At the r2SCAN meta-GGA level, Zr5TaSb2 (I4/mcm) shows an Im ε_inter at ħω = 3 eV of 15 and an Im ε_inter at ħω = 5 eV of 11.

At the r2SCAN meta-GGA level, Ca3AgAu6Ge4 (Imm2) shows an Im ε_inter at ħω = 0.5 eV of 46, an Im ε_inter at ħω = 0.75 eV of 41, an Im ε_inter at ħω = 1 eV of 33, an Im ε_inter at ħω = 1.25 eV of 22, an Im ε_inter at ħω = 1.5 eV of 22 and an Im ε_inter at ħω = 2 eV of 19.